Simulation summary

According to RPBE on rescaled r2SCAN geometries, boron trapped by the aluminum vacancy in AuAl2 (#225) (B coordinated by 7 Al and 1 Au, one Au displaced from its lattice site onto the Al sublattice) (remark: not checked against measurements; the lowest interstitial has a host atom off its site, which may take a high barrier to reach) has an E_b of interstitial B to the vacancy (no ZPE, E_b > 0 for attraction) of 2.07 eV and an E_b(B–vacancy) for interstitial B (positive = bound, incl. r²SCAN ZPE) of 2.07 eV.